ordered Au₂Al₀.₅Ga₀.₅ (space group Pmc2₁, no. 26)
functional: r²SCAN
volume per atom: 17.0 A^3/atom

Ti₁₀Si₆C (space group P3̄1m, no. 162)
functional: r²SCAN
volume per atom: 14.5 A^3/atom

NiPd3InSb (space group P3m1)
functional: MACE-MPA-0 (machine-learned potential)
volume per atom: 16.6 A^3/atom

NbMo₆ intermetallic (space group R3̄m, no. 166), +1.2% biaxial strain in the (0001) plane
functional: r²SCAN
volume per atom: 16.2 A^3/atom

Ni₂AgCu₆Sn₃ intermetallic (space group Imm2, no. 44), at 5 GPa
functional: PBEsol
volume per atom: 13.5 A^3/atom

FeAu₂Ag₆ intermetallic (space group C2/m, no. 12)
functional: r²SCAN
volume per atom: 17.0 A^3/atom

MoFe₄Au intermetallic (space group F4̄3m, no. 216), +2% biaxial strain in the (001) plane
functional: EAM (force field)
volume per atom: 13.4 A^3/atom

CaIrPb₂ intermetallic (space group Cmcm, no. 63), -1% biaxial strain in the (001) plane
functional: HSEsol
volume per atom: 23.2 A^3/atom